Simulation summary

Within TASK, an O vacancy with added H and F near the interface of orthorhombic Hf0.5Zr0.5O2(100) on amorphous SiO2 (0.7 Å into the orthorhombic Hf0.5Zr0.5O2 from interface 1) (remark: one site in one model; a metastable level in HSE06; the same calculation in HSE06 missed its lab check) is found to have a thermodynamic transition level (+2/+1) with respect to the valence band maximum of orthorhombic Hf0.5Zr0.5O2 of 5.10 eV and a thermodynamic transition level (-1/-2) with respect to the valence band maximum of orthorhombic Hf0.5Zr0.5O2 of 4.64 eV.